We ran optPBE-vdW on a neutral Mo vacancy (V_{Mo}) in a sheet of Mo2WO8 (33 atoms/cell) (remark: doubtful: a missing or small moment may come from starting with too little spin, or none) and found that its vacuum work function is 6.3 eV.
We ran DFT (PBEsol) on Pd8W (110) (space group I4/mmm) (11.6 Å thick) and found that its electronic density of states near the Fermi level (within about 0.2 eV) is 0.816 states/eV per atom.
When HgCd2S2Te (space group Imm2) is calculated with PET-MAD-S 1.6 (machine-learned potential), the K0 is 50 GPa.
We ran r2SCAN+rVV10 on a neutral Cu interstitial in Lu2Te3 (space group R-3) (30-atom cell, Te-rich) (remark: doubtful: it includes the strain energy of another functional's geometry) and found that its formation enthalpy is 1.3 eV.
We ran HSE06 hybrid DFT on Cr2V3 (001) (space group I4/mmm) (7.3 Å thick) (remark: doubtful: it includes the strain energy of another functional's geometry) and found that its surface energy γ is 2.7 J m⁻².
When InIr4Se8 (001) (space group F-43m) (10.6 Å thick) is calculated with DFT (PBEsol), the electronic density of states near the Fermi level (within about 0.2 eV) is 0.521 states/eV per atom.
When AlCuPtTi (space group F-43m) is calculated with r2SCAN meta-GGA, the unit-cell parameter a is 6.113 Å.
We ran DFT (PBEsol) on the (110) surface of Ta2WMo (space group P4mm) (4.5 Å film) and found that its vacuum work function is 4.6 eV.
We ran HSE06 hybrid DFT on the (110) surface of Cs2Al2P2S (space group C2/m) (11.2 Å film) and found that its ionisation energy is 3.6 eV.
We ran mBEEF on InAl3P4 (space group Cm) (remark: doubtful: it includes the strain energy of another functional's geometry) and found that its formation enthalpy is -0.6 eV/atom.
We ran HSE06 hybrid DFT on a neutral Y-on-Ag antisite (Y_{Ag}) in AgYS2 (space group P3m1) (36 atoms/cell) and found that its theoretical widest gap in the density of states around EF is 2.869 eV and its theoretical energy gap between occupied and unoccupied states is 0.000 eV.
We ran N12 on Te-site Se (Se_{Te}) in BiCa4Te2Br (space group I4/mmm) (site fraction 1/10) (remark: doubtful: it includes the strain energy of another functional's geometry) and found that its substitution energy E_sub is -0.6 eV.
We ran DFT (PBEsol) on Ga5Co4Mn (space group P4/mmm) and found that its K0 is 181 GPa.
When V2Ca2SrO8 (space group C2/m) is calculated with HSE06 hybrid DFT, the effective mass of electrons is 1.85 m0.
When Zn-site Au (Au_{Zn}) (site 3 of 3) in Zn4PdCa2Si3 (space group P-4m2) (site fraction 1/12) is calculated with DFT (PBEsol) (remark: doubtful: it relaxed to a cell whose proportions differ from the given one's by over 8%), the substitution energy E_sub is -0.3 eV.
We ran rVV10 on a neutral Si-on-Ge antisite (Si_{Ge}) (next to 3 Si and 1 Sn) in SnSi2Ge3 (space group P63mc) (36-atom supercell, referenced to the pure elements) and found that its formation enthalpy is 0.1 eV.